DFT results

1. ScCuZn$_3$ (space group P2$_1$/m): r2SCAN meta-GGA field gradient Vzz (Sc) 2.71 ×10²¹ V/m², field gradient's asymmetry (Sc) 0.58, quadrupole coupling size (Sc) 14.4 MHz, highest NQR line (Sc) 2.98 MHz, field gradient Vzz (Cu) -2.59 ×10²¹ V/m², field gradient's asymmetry (Cu) 0.03
2. HfTi$_2$Ni$_2$Pd$_2$As$_4$ (space group Pm): r2SCAN meta-GGA mean Bader charge (Hf) 1.72 e, mean Bader charge (Ti) 1.45 e, mean Bader charge (Ni) -0.11 e, mean Bader charge (Pd) -0.59 e, mean Bader charge (As) -0.81 e
3. Ba$_2$AgZrS$_5$ (space group Cmc2$_1$): r2SCAN+rVV10 states at the Fermi level 0.31 per eV per atom
4. TlPuVCl6 (space group P-31c): r2SCAN+U electrons per atom (filled shells, V 3d) 3.6, band centre from the valence band top (filled shells, V 3d) -0.79 eV, electrons per atom (filled shells, Cl 3p) 5.4, band centre from the valence band top (filled shells, Cl 3p) -3.39 eV